Compound	Space group	System	Theory	Remark	Result
amorphous InGaZnO4 (cooled at 3 K/ps)	-	Ga atom (bonded to 4 O; 3.91 Å from the defect) at an O vacancy holding two H (charge +2; as one H on metal and a hydroxyl; the missing O was bonded to 2 In and 2 Zn; nearest metals In at 2.1 Å, In at 2.1 Å, Zn at 2.2 Å, Zn at 2.5 Å and Ga at 3.4 Å)	DFT (r2SCAN)	such values missed their lab check; a learned potential made the glass	nuclear quadrupole coupling constant C_Q of ⁷¹Ga 12.2 MHz; quadrupole asymmetry parameter η 0.56
monoclinic ZrO2	P21/c	Ga on Zr's site next to Ta on Zr's site, charge -1, spin 1/2, about C1 symmetry, nucleus: Zr with 7 O at 2.06 to 2.33 Å, 3.27 Å from the atom with the most spin	r2SCAN on HSE06 geometries	hardly checked against measurements for such a metal; the isotropic part lacks core polarization; in a test radical the isotropic part was over 25% off the all-electron value	⁹¹Zr anisotropic hyperfine coupling constant b (A∥ = a + 2b) 2.09 MHz
the reaction H2O2* → 2 OH* on Rh(111) precovered with 6.0 Cl per nm²	-	1.01 nm² cell	optB88-vdW//rev-vdW-DF2	the same calculation in rev-vdW-DF2 missed its lab check on clean surfaces' barriers; the saddle has no imaginary mode on a rigid slab; the saddle is mainly another motion than the bond's breaking; the clean surface's value is doubtful	transition-state energy relative to that on the clean surface, both referenced to the gas phase -0.04 eV
alpha-stannous oxide	P4/nmm	F_O-In_Sn complex, charge 0, atom: In with 3 O at 2.30 to 2.44 Å and 1 F at 2.51 Å, part of the defect	r2SCAN ΔSCF	such values missed their lab check, which had only other elements	In 3d core-level binding energy shift relative to substitutional In on the Sn site in charge state -1 0.36 eV; initial-state contribution to the In 3d core-level shift relative to substitutional In on the Sn site in charge state -1 0.33 eV; final-state contribution to the In 3d core-level shift relative to In on the Sn site in charge state -1 0.03 eV
hydroxylated anatase TiO2(001) slab with 4.7 terminally bound OH per nm² of surface	-	surface Ti atom (bonded to 6 O; 1.4 Å below the adsorbate-free surface's top heavy atom) beside intact adsorbed HfCl4, θ = 0.78 nm⁻²	r2SCAN ΔSCF on r2SCAN+rVV10 geometries	its lab check passed, but had no case like this; the real surface's full reconstruction is left out; less sure for a transition metal in a compound	E_B(Ti 2p3/2) − E_B(substrate Ti 2p3/2) -0.40 eV; ΔBE_initial(Ti 2p3/2) vs. substrate peak -0.71 eV; final-state (screening) contribution to the Ti 2p3/2 binding energy shift from the substrate line 0.31 eV
amorphous In-Ga-Zn oxide (In:Ga:Zn = 5:1:3)	-	In atom (bonded to 5 O; 3.30 Å from the defect) at an O vacancy holding one H (charge -1; as H on metal; the missing O was bonded to 2 In and 2 Zn; nearest metals Zn at 1.7 Å, Zn at 2.0 Å, In at 2.3 Å, In at 2.4 Å and Ga at 3.5 Å)	LAK on r2SCAN geometries	such values missed their lab check, which had only other elements; a learned potential made the glass; it may ionize in a larger cell; metals trap two of the electrons, and in HSE06 such forms are almost never as stable as charge +1	¹¹⁵In quadrupolar coupling constant C_Q 233 MHz
amorphous oxide with a metal composition of In:Ga:Zn = 2:1:3	-	O atom (bonded to 1 In, 1 Ga and 2 Zn; 2.88 Å from the defect) at interstitial H (charge -1; as a hydroxyl; nearest metals Zn at 2.3 Å, Zn at 2.4 Å, Zn at 2.5 Å, Zn at 2.6 Å and In at 2.8 Å)	HSE06 on r2SCAN geometries	such values missed their lab check; a learned potential made the glass; metals trap two of the electrons, and in HSE06 such forms are almost never as stable as charge +1; includes a lasting rearrangement of the glass	C_Q (e²qQ/h) of ¹⁷O 3.32 MHz
magnesium and germanium co-doped GaN, hexagonal BN-like polymorph with planarity enforced, 8.33% and 8.33% of cation sites respectively	-	zero stress, one Ga40Mg4Ge4N48 special quasirandom structure (SQS)	DFT (PBEsol)	not checked against measurements	energy above the wurtzite phase 411.7 meV per formula unit
a-In-Zn-O (cation ratio In:Zn = 1:3)	-	O atom (bonded to 1 In and 3 Zn; 3.59 Å from the defect) at an O vacancy (charge +2; the missing O was bonded to 2 In and 1 Zn; nearest metals In at 2.4 Å, In at 2.4 Å, Zn at 2.7 Å, Zn at 3.0 Å and Zn at 3.4 Å)	LAK on r2SCAN geometries	such values missed their lab check; a learned potential made the glass	C_Q (e²qQ/h) of ¹⁷O -2.61 MHz
NH2/NH-terminated β-Si3N4(0001) (6.0 and 6.0 nm⁻², respectively)	-	etch step (*N)2(*NH)SiF + HF(g) + iPrOH(g) → (*N)2SiF2···*NH2 + CH3(CH(CH3)(OH))(g) (HF adding across the Si-N back bond (to *NH), with iPrOH as the proton's relay), 1.50 nm² surface cell	HSE06-D3(BJ)//r2SCAN+rVV10	not checked against measurements	coadsorption energy of the two molecules before reaction (negative = bound) -1.33 eV; reaction energy from the separated reactants to the separated products 0.22 eV; reaction energy from the separated reactants to the adsorbed products, before desorption -0.47 eV; product desorption energy 0.69 eV
bare monoclinic HfO2(001)	-	ordered monolayer of the carboxylic acid C7H5F9O2 (R-COOH → RCOO* + H*, R = 1H,1H,2H,2H-perfluorohexyl, H* on a surface anion), 2.53 molecules per nm², 2 per cell	rev-vdW-DF2	this kind of calculation missed its lab check; such tilts were far too large; includes a rearrangement of the surface	average cant angle of the tails, measured from the surface normal 61 deg
an O vacancy near the interface of SiO2 on Si0.75Ge0.25(110) strained to Si	-	0.1 Å into the Si0.75Ge0.25 from interface 1, total charge 0, reaction: Si-Si + H2 → Si-H + H-Si	HISS	one path at one site in one model; not checked against measurements	energy barrier from the initial state to the transition state 2.33 eV; reverse reaction barrier 2.69 eV; ΔE_rxn -0.36 eV
amorphous In-Zn oxide (In:Zn = 1:2)	-	In atom (bonded to 5 O and 1 H; to 6 O without the defect; 2.08 Å from the defect) at an O vacancy holding one H (charge +1; as H on metal; the missing O was bonded to 2 In and 2 Zn; nearest metals Zn at 2.0 Å, In at 2.1 Å, Zn at 2.1 Å, In at 2.5 Å and Zn at 2.9 Å)	HSE06 on r2SCAN geometries	such values missed their lab check, which had only other elements; a learned potential made the glass	¹¹⁵In quadrupolar coupling constant C_Q 155 MHz
TiB2	P6/mmm	AlB2-type structure, in tension along [10-10], other stresses relaxed	DFT (r2SCAN)	-	strain perpendicular to both the pulling direction and [-12-10] at 1% axial extension -0.2 %; strain perpendicular to both the pulling direction and [-12-10] at 2.5% axial extension -0.5 %; strain perpendicular to both the pulling direction and [-12-10] at 5% axial extension -0.9 %; strain perpendicular to both the pulling direction and [-12-10] at 7.5% axial extension -1.4 %; strain perpendicular to both the pulling direction and [-12-10] at 10% axial extension -1.8 %; strain perpendicular to both the pulling direction and [-12-10] at 12.5% axial extension -2.3 %
the gas-phase abstraction RhH(CO)4 + Br → Rh(CO)4 + HBr	-	-	ωB97M-V//ωB97X-D3(BJ)	this method missed its lab check on activation energies	ΔH‡(298 K) relative to separated reactants on the doublet surface -28.2 kJ mol⁻¹
hydroxylated α-Al2O3(1-102), with 4.1 terminal OH and 4.1 bridging OH per nm², after replacing 5.8 OH per nm² by Br	-	removal of one surface atom as AlBr3(g), 1.22 nm² surface cell	HSE06//r2SCAN+rVV10	not checked against measurements; a rebuilt layer, which a real surface needn't reach; an upper bound; the starting surface has a lower form	removal energy of the most easily removed site found, with surface species providing any ligands 3.07 eV
isolated Ga adatom on F-passivated Si(111) with one F per top-layer Si atom	-	-	r2SCAN+rVV10	may depend on the cell and k-mesh; an idealized termination	adatom–F bond length (shortest) at the most stable site 2.36 Å; adsorption height at the most stable site, measured from the clean surface's topmost atom 1.27 Å; adatom local spin magnetic moment, magnitude, by Hirshfeld analysis at the energetically most favourable site 0.00 μ_B
TaB2 (tantalum diboride)	P6/mmm	point defect Re_Ta	PBEsol on r2SCAN geometries	not checked against measurements	Re impurity formation energy, referenced to bulk Re and bulk Ta 2.78 eV
SiO2(101) surface in the α-cristobalite phase with a silanol number of 4.9 OH/nm² (single silanols)	-	etch step (*NH)Si(CH3)3 + HF(g) + H2O(g) → *NH2 + H2O(g) + SiF(CH3)3(g) (HF breaking the last Si-N back bond, with H2O as the proton's relay), 1.63 nm² surface cell	r2SCAN+rVV10	-	ΔE_ZPE, adsorbed reactant to TS 0.00 eV; change in zero-point energy from the separated reactants to the transition state 0.20 eV; zero-point energy correction to the reaction energy from separated reactants to separated products 0.09 eV
amorphous oxide with a metal composition of In:Ga:Zn = 1:2:1	-	Ga atom (bonded to 5 O; 3.43 Å from the defect) at interstitial H (charge -1; as H on metal; nearest metals Ga at 1.5 Å, Ga at 2.6 Å, Ga at 2.8 Å, Ga at 3.4 Å and Zn at 3.4 Å)	DFT (r2SCAN)	such values missed their lab check; a learned potential made the glass; usually not the lowest form at this charge; includes a lasting rearrangement of the glass	nuclear quadrupole coupling constant C_Q of ⁷¹Ga 9.5 MHz; quadrupole asymmetry parameter η 0.89
near-interface Si dangling bond backed by three O, SiO2 on Si0.5Ge0.5(001) strained to Si	-	3.6 Å into the amorphous SiO2 from interface 2, total charge 0, reaction: Si-H + NH3 → Si-NH2 + H2	hybrid DFT (HSE06)	one path at one site in one model; an end point may not be fully relaxed; the products have a lower arrangement; not checked against measurements	relative energy of the final state (zero = neutral passivated site alone + NH3 gas) -0.02 eV
SiGe (F-43m) with 6.25% of the Ge atoms replaced by Mn (1.5×10²¹ cm⁻³)	-	ordered alloy phase, periodic dopants in the neutral charge state, undoped r2SCAN lattice vectors, spin-orbit effects omitted	TASK on r2SCAN geometries	not checked against measurements; its carriers are neither clearly free nor bound; the valence band edge is ill-defined	doping-induced valence-band-edge shift ΔE_v for the lowest split component (majority spin) -0.708 eV; spectral weight w of the lowest-lying sublevel of the majority-spin valence-band edge 33 %; energy shift on doping of the second-lowest component of the split valence band maximum in the majority-spin channel 0.803 eV; spectral weight of the 2nd-lowest sublevel of the split VB edge for majority spin 62 %
single O atom inserted into amorphous W50Si20N30	-	single cell, highest saddle point on the lowest-barrier percolation path, W neighbors at 1.90, 2.00 and 2.08 Å	DFT (r2SCAN)	a learned potential made the glass	atoms-in-molecules (AIM) net charge on the O atom -1.18 e; approximate V̄_O per atom 11.3 Å^3; maximum host-atom displacement d_max (found for silicon) 0.95 Å
parallel bilayer of GaSe-type InS on SnSe2 sliding from AbC AbbA to AbC BccB stacking	-	stacking notation starts at the bottom, capitals mark anions, common in-plane lattice imposed on the layers	optB86b-vdW	not checked against measurements; sensitive to the choice of valence shells	interlayer binding energy (in AbC AbbA stacking) 19.71 meV/Å²; activation energy for interlayer sliding from AbC AbbA stacking 21.75 meV per unit cell; ΔE_slide/A out of AbC AbbA stacking 1.694 meV/Å²; ΔE_s per unit cell, starting from AbC BccB stacking 15.81 meV per unit cell; peak interlayer shear stress (out of AbC AbbA stacking) 369 MPa
reaction 2 WOCl4(g) + 3/2 Si2H6(g) → W(s) + WO2Cl2(g) + 3 SiCl2(g) + 9/2 H2(g)	-	-	ωB97M(2) with measured sublimation enthalpies	the same calculation in ωB97M-V missed its lab check	enthalpy change of the reaction at 298 K 0.79 eV
uncovered (111) face of CoSi2 with a terminal silicon–cobalt–silicon trilayer	-	Cl atom (in Cl3Nb; bonded to Nb) of reacted NbCl5 (split into Cl3Nb (on Co and Si) and 2 × Cl (on Si)), θ = 0.91 nm⁻²	r2SCAN+rVV10	other products may be lower	d(Cl–Nb) 2.33 Å; vertical position with respect to the top non-H surface atom prior to adsorption 3.3 Å
amorphous oxide with a metal composition of In:Ga:Zn = 1:3:2	-	O atom (of a hydroxyl; neighbours Zn at 1.95 Å (which has 5 O), In at 2.10 Å (6 O); H at 0.983 Å; 0.98 Å from the defect) at interstitial H (charge +1; as a hydroxyl; nearest metals Zn at 2.3 Å, In at 2.6 Å, Ga at 2.8 Å, Zn at 2.9 Å and Ga at 2.9 Å)	DFT (r2SCAN)	not checked against measurements; a learned potential made the glass; includes a lasting rearrangement of the glass; without the cell's charged background, about 0.2 eV higher per unit of positive charge; with the core hole its sign may differ	initial-state O 1s core-level shift (CLS) from the mean O binding energy in the defect-free film -0.08 eV; initial-state O 1s core-level shift (CLS) from the same atom's binding energy in the pristine structure -0.15 eV
slab of Ge(111) whose top-layer atoms are each capped with one H	-	etch step (*Ge)SiCl3 + HF(g) → *GeH + SiCl3F(g) (HF breaking the last Si-Ge back bond), 1.25 nm² surface cell	r2SCAN+rVV10	-	out-of-plane dipole change per cell at the transition state (relative to the surface before reaction, positive outwards) -0.18 e Å; Hirshfeld charge of the reacting Ge in the TS 0.01 e; Hirshfeld charge of the reacting Si in the TS 0.32 e; Hirshfeld charge of the reacting F in the TS -0.14 e; Hirshfeld charge of the reacting H in the TS 0.03 e; change in outward dipole moment per cell after the reaction step and removal of any gaseous product, relative to the surface before the step 0.19 e Å
cubic Sc2O3	Ia-3	N on O's site next to a vacancy of Sc, charge -3, C1 symmetry	DFT (r2SCAN)	the defect has a further local mode, which wasn't calculated	average distance between the defect N atom and 3 neighboring Sc atoms 2.095 Å; total spin moment m_spin 1 μ_B
gaseous FeOCl2	-	name: dichlorooxoiron	binary-encounter-Bethe (BEB) theory on G0W0 levels//ωB97X-D3(BJ)	not checked against measurements	k_iz (Maxwellian, T_e = 2 eV) 1.5e-16 m³/s; k_iz (Maxwellian, T_e = 3 eV) 1.6e-15 m³/s; k_iz (Maxwellian, T_e = 5 eV) 1.2e-14 m³/s; k_iz (Maxwellian, T_e = 10 eV) 7e-14 m³/s
CaMgSi2O6 glass	-	reaction Si-O + NH3 → Si-NH2 + H-O of one molecule with one Si-O bond, at one 1.6 Å bond picked as typical, with the attacked Si bonded to 4 O, and the leaving O to 1 Si, 1 Mg and 1 Ca at angles of 118° and 144° to the bond	r2SCAN on r2SCAN+rVV10 geometries	the same calculation in r2SCAN+rVV10 missed its lab check on reaction energies; a learned potential made the glass; other bonds change too; the search is unsure in glasses with a metal	product-state energy with the free molecule plus empty glass as the zero of energy (negative = more stable) 1.21 eV
reaction Al(N(CH3)2)F2* → Al(N(CH3)2)F* + F* on Al-terminated D023-ZrAl3(110)	-	-	harmonic transition-state theory on r2SCAN+rVV10//rev-vdW-DF2	the same calculation in rev-vdW-DF2 missed its lab check on barriers	log10 of the rate constant of the forward reaction in s⁻¹ at 200 °C 7.2; log10 of the rate constant of the forward reaction in s⁻¹ at 300 °C 8.2; log10 of the rate constant of the forward reaction in s⁻¹ at 400 °C 9.0; log10 of the backward rate constant in site⁻¹ s⁻¹ at 300 °C and unit coverages 10.5; log10 of the reactive sticking probability at 300 °C 0.0